hydroxyl-terminated wurtzite ZnO(0001) with bridging OH at a surface density of 5.6 nm⁻², Zn atom (in C2H5O3Zn; bonded to C, and to 2 O of the surface) of the adsorbed product of the step O-ZnEt* + O3 → O-Zn(CH2CH2-OOOH)* (earlier: ZnEt2 binds at O-H and loses Et as C2H6), adsorption density 0.92 nm⁻² by r²SCAN ΔSCF on r²SCAN+rVV10 geometries (remark: its lab check passed, but had no case like this; the slab has an unscreened polarization field; the product may have lower forms) => final-state term of ΔE_B(Zn 2p3/2) relative to the substrate peak -0.09 eV